DFT results

Within PET-OMat-S (machine-learned potential), Sn3Au7Pd2 (space group P3m1, trigonal) is found to have an elastic constant C11 of 126.8 GPa, an elastic constant C12 of 101.7 GPa, an elastic constant C13 of 79.98 GPa, an elastic constant C33 of 109.2 GPa and an elastic constant C44 of 4.89 GPa. PdHfGe (space group P4/nmm, tetragonal) was studied in PET-MAD-S 1.6 (machine-learned potential), where its elastic constant C11 equals 95.15 GPa, its elastic constant C12 equals 73.66 GPa, its elastic constant C13 equals 107.8 GPa, its elastic constant C33 equals 229.9 GPa and its elastic constant C44 equals -61.40 GPa. Zn2SnPAs (space group P4mm, tetragonal) was studied in PET-OMat-S (machine-learned potential), where its elastic constant C11 equals 78.67 GPa, its elastic constant C12 equals 20.98 GPa, its elastic constant C13 equals 32.73 GPa, its elastic constant C33 equals 68.23 GPa and its elastic constant C44 equals -29.24 GPa. Within DFT (PBEsol), GaBAsSb (space group P3m1) (remark: doubtful: the cell is unstable against strain in DFT) is found to have an elastic constant C11 of 130.1 GPa, an elastic constant C12 of 62.91 GPa, an elastic constant C13 of 42.92 GPa, an elastic constant C33 of 71.47 GPa and an elastic constant C44 of -19.26 GPa. PtCo (space group Pm-3m, cubic) was studied in DFT (PBEsol) (remark: doubtful: the cell is unstable against strain in DFT), where its elastic constant C11 equals 124.6 GPa, its elastic constant C12 equals 300.8 GPa and its elastic constant C44 equals 144.1 GPa. Within DFT (PBEsol), Ta3VC4 (space group Pm-3m) (on the lattice of Hf3VC4) (remark: doubtful) is found to have an elastic constant C11 of 518.6 GPa, a largest spin moment on one atom of 0.240 μB, a Poisson's ratio (Hill average) of 0.178 and a longitudinal speed of sound in a polycrystal of 6.404 km/s. Within DFT (PBEsol), In2O3 (space group R-3m, rhombohedral) is found to have an elastic constant C11 of 159.7 GPa, an elastic constant C12 of 134.2 GPa, an elastic constant C13 of -0.76 GPa, an elastic constant C33 of 3.07 GPa and an elastic constant C44 of -3.06 GPa. Within DFT (PBEsol), ScLuAl2O6 (space group P-6m2, hexagonal) (remark: doubtful: the cell is unstable against strain in DFT) is found to have an elastic constant C11 of 220.2 GPa, an elastic constant C12 of 286.8 GPa, an elastic constant C13 of 71.25 GPa, an elastic constant C33 of 265.1 GPa and an elastic constant C44 of 63.03 GPa. Within GFN1-xTB (tight binding), Nb (space group Fm-3m, cubic) (remark: doubtful: the cell is unstable against strain in DFT) is found to have an elastic constant C11 of 25.05 GPa, an elastic constant C12 of 119.8 GPa and an elastic constant C44 of -40.63 GPa. bcc Al was studied in r2SCAN meta-GGA (remark: doubtful: the cell is unstable against strain in DFT), where its elastic constant C11 equals 58.05 GPa, its elastic constant C12 equals 94.85 GPa and its elastic constant C44 equals 57.80 GPa. Rb3PBr6 (space group Fm-3m) (at 1 GPa) was studied in DFT (PBE), where its elastic constant C11 equals 44.62 GPa, its elastic constant C12 equals 5.45 GPa and its elastic constant C44 equals -8.02 GPa. Within r2SCAN meta-GGA, Pd (space group I4/mmm) (remark: doubtful: the cell is unstable against strain in DFT) is found to have an elastic constant C11 of 165.3 GPa, an elastic constant C12 of 200.3 GPa, an elastic constant C13 of 176.2 GPa, an elastic constant C33 of 202.7 GPa and an elastic constant C44 of 82.66 GPa. Within MACE-MPA-0 (machine-learned potential), GaAgO2 (space group P3m1, trigonal) is found to have an elastic constant C11 of 82.84 GPa, an elastic constant C12 of 97.73 GPa, an elastic constant C13 of 71.55 GPa, an elastic constant C33 of 203.4 GPa and an elastic constant C44 of 6.27 GPa. Within PET-OMat-S (machine-learned potential), CuAsS2 (space group P-4m2) is found to have an elastic constant C11 of 89.99 GPa, an elastic constant C12 of 81.12 GPa, an elastic constant C13 of 46.13 GPa, an elastic constant C33 of 37.42 GPa and an elastic constant C44 of -65.26 GPa. Li2O (space group Pn-3m, cubic) was studied in rigid-ion Morse (force field) (remark: doubtful: the cell is unstable against strain in DFT), where its elastic constant C11 equals 61.53 GPa, its elastic constant C12 equals 68.36 GPa and its elastic constant C44 equals 17.63 GPa. Al2Mo (space group I4/mmm, tetragonal) was studied in DFT (PBEsol) (remark: doubtful: the cell is unstable against strain in DFT), where its elastic constant C11 equals 119.4 GPa, its elastic constant C12 equals 208.7 GPa, its elastic constant C13 equals 113.8 GPa, its elastic constant C33 equals 216.0 GPa and its elastic constant C44 equals 84.32 GPa. InBN2 (space group R3m, rhombohedral) was studied in MACE-MPA-0 (machine-learned potential), where its elastic constant C11 equals 27.76 GPa, its elastic constant C12 equals 329.5 GPa, its elastic constant C13 equals 90.82 GPa, its elastic constant C33 equals 415.2 GPa and its elastic constant C44 equals 63.60 GPa. ScLaO3 (space group P3m1, trigonal) was studied in SevenNet-l3i5 (machine-learned potential), where its elastic constant C11 equals 162.5 GPa, its elastic constant C12 equals 129.4 GPa, its elastic constant C13 equals 56.46 GPa, its elastic constant C33 equals 100.3 GPa and its elastic constant C44 equals 48.12 GPa. Within SevenNet-0 (machine-learned potential), SnNaO3 (space group P4mm, tetragonal) is found to have an elastic constant C11 of 80.91 GPa, an elastic constant C12 of 39.34 GPa, an elastic constant C13 of 34.08 GPa, an elastic constant C33 of 52.02 GPa and an elastic constant C44 of -155.9 GPa. Within SevenNet-l3i5 (machine-learned potential), AlPd (space group Pm-3m, cubic) (in the PdIn lattice) is found to have an elastic constant C11 of 31.14 GPa, an elastic constant C12 of 42.58 GPa and an elastic constant C44 of -0.14 GPa. SnCuAuAg (space group P3m1, trigonal) was studied in PET-OMAD-S (machine-learned potential), where its elastic constant C11 equals 91.65 GPa, its elastic constant C12 equals 97.06 GPa, its elastic constant C13 equals 77.84 GPa, its elastic constant C33 equals 151.8 GPa and its elastic constant C44 equals 29.49 GPa. Ru8SiGe3 (space group P-6m2, hexagonal) was studied in SevenNet-0 (machine-learned potential), where its elastic constant C11 equals 267.9 GPa, its elastic constant C12 equals 305.3 GPa, its elastic constant C13 equals 201.6 GPa, its elastic constant C33 equals 337.6 GPa and its elastic constant C44 equals 20.49 GPa. Ta2LiKO6 (space group R3, rhombohedral) was studied in MACE-MPA-0 (machine-learned potential), where its elastic constant C11 equals 152.1 GPa, its elastic constant C12 equals 9.44 GPa, its elastic constant C13 equals 33.23 GPa, its elastic constant C33 equals 199.5 GPa and its elastic constant C44 equals -40.16 GPa. Within EAM (force field), AgCu2Al (space group P3m1) is found to have an elastic constant C11 of 136.5 GPa, an elastic constant C12 of 90.68 GPa, an elastic constant C13 of 67.30 GPa, an elastic constant C33 of 127.1 GPa and an elastic constant C44 of 4.00 GPa.